Simulation summary

formula & space group & system & theory & result & measured \\
\hline
AuBiS$_2$ & R-3m & (0001) biaxial strain, ε = +1.5% & HSE06 & computed minimum direct energy gap 2.213 eV; strain energy per atom 2.145 meV atom⁻¹; direction-averaged in-plane stress σ$_{ip}$ (positive for tension) 0.787 GPa & - \\
ZnGa$_2$STe$_2$Se & P1 & - & r2SCAN+rVV10 & computed minimum direct energy gap 1.380 eV & - \\
LiHfPdIn & F-43m & - & HSE06 & computed minimum direct energy gap 1.605 eV & - \\
YCuSSe & Cmm2 & - & r2SCAN & computed minimum direct energy gap 1.254 eV & - \\
Au$_2$ZnSiS$_4$ & Pmn2$_1$ & - & TASK & computed minimum direct energy gap 2.660 eV & - \\
Cu2InScSe3S & P1 & - & HSE12s & computed minimum direct energy gap 2.157 eV & - \\
ordered Sc$_{0.25}$In$_{0.25}$Ga$_{0.5}$N & P3m1 & at a pressure of 1.5 GPa & PBEsol & computed minimum direct energy gap 1.138 eV & - \\
GaAlN2 & P4/mmm & +3% uniaxial strain along [100], other dimensions held & SCAN0 & computed minimum direct energy gap 4.070 eV & - \\
Mg$_2$CdO$_3$ & P4/nmm & - & WC & computed minimum direct energy gap 1.617 eV & - \\
LiNbS$_3$ & R3c & - & PBEsol & computed minimum direct energy gap 0.666 eV & - \\
AuAgSe$_4$ & P2/c & - & r2SCAN & computed minimum direct energy gap 0.862 eV & - \\
KRbCaZn$_2$Se$_4$ & Cm & - & DD-RSH-CAM+SOC & computed minimum direct energy gap 3.479 eV & - \\
Cu$_2$GaScS$_4$ & I-42m & - & r2SCAN & computed minimum direct energy gap 1.385 eV & - \\
ordered CdSe$_{0.25}$Te$_{0.75}$ & P3m1 & - & evGW@r2SCAN & computed minimum direct energy gap 1.387 eV & - \\
Ga2O3 & Pbcn & +1% biaxial strain in the (100) plane & r2SCAN & computed minimum direct energy gap 3.229 eV & unstrained Ga2O3 (β, C2/m): smallest direct gap = 4.9 eV (ARPES) \\
AlSiP & P3m1 & (0001) biaxial strain, ε = -4.5% & B3LYP & computed minimum direct energy gap 3.414 eV & - \\